First-principles data

crystal  symmetry  case  functional  static permittivity, as AMSET was given it  polar phonon's effective energy [meV]
MgSnAsP  Cc  temperature: 600, bands: hse06, carriers: electrons, doping: 19  phonons at Γ and the response to a field (r²SCAN+rVV10)  11.3  37
ordered Mg0.75Cd0.25Te  P-4m2  temperature: 600, bands: hse06, carriers: electrons, doping: 19  phonons at Γ and the response to a field (r²SCAN+rVV10)  7.9  29
In2Mg3Se6  R3  -  phonons at Γ and the response to a field (r²SCAN+rVV10)  8.5  27
Cd2MgO3  Cmc21  -  phonons at Γ and the response to a field (r²SCAN)  8.7  58
MgSe3Zn2  Cc  -  phonons at Γ and the response to a field (r²SCAN)  8.5  33
MgBe2Te3  Cmc21  temperature: 900, carriers: electrons, doping: 19  phonons at Γ and the response to a field (r²SCAN+rVV10)  8.2  44
Mg4TiN4  P-1  -  phonons at Γ and the response to a field (r²SCAN)  12.3  78
ordered Hg0.125Cd0.875Te  F-43m  -  phonons at Γ and the response to a field (r²SCAN+rVV10)  11.7  17
ordered CdTe0.5Se0.25S0.25  I-42m  -  phonons at Γ and the response to a field (r²SCAN+rVV10)  10.3  25
BeTe2Zn  I-42d  temperature: 900, bands: hse06, carriers: electrons, doping: 19  phonons at Γ and the response to a field (r²SCAN+rVV10)  9.4  31
Cs2SiSe3  C2/m  -  phonons at Γ and the response to a field (r²SCAN+rVV10)  7.0  13
zinc-blende SZn  F-43m  -  phonons at Γ and the response to a field (r²SCAN+rVV10)  8.4  43
BO3SbSr3  P63/mmc  -  phonons at Γ and the response to a field (r²SCAN+rVV10)  10.7  34
BaLa2O4  Fd-3m  -  phonons at Γ and the response to a field (r²SCAN)  18.3  57
B1 CdS  -  -  phonons at Γ and the response to a field (r²SCAN+rVV10)  26.2  34
tetragonal AgInS2  -  temperature: 600, bands: hse06, carriers: electrons, doping: 19  phonons at Γ and the response to a field (r²SCAN)  9.7  34
As4CdIn2Si  I-42m  -  phonons at Γ and the response to a field (r²SCAN+rVV10)  14.7  26
Be4CsP3  P4/mmm  -  phonons at Γ and the response to a field (r²SCAN+rVV10)  14.5  35
gamma-GeTe  -  -  phonons at Γ and the response to a field (r²SCAN+rVV10)  23.8  20
AgCd2AlS4  Pmn21  temperature: 600, bands: hse06, carriers: electrons, doping: 19  phonons at Γ and the response to a field (r²SCAN)  8.4  35
AgK2P  Cmcm  -  phonons at Γ and the response to a field (r²SCAN)  10.6  21
stannite Cu2ZnGeS4  I-42m  -  phonons at Γ and the response to a field (r²SCAN+rVV10)  10.3  36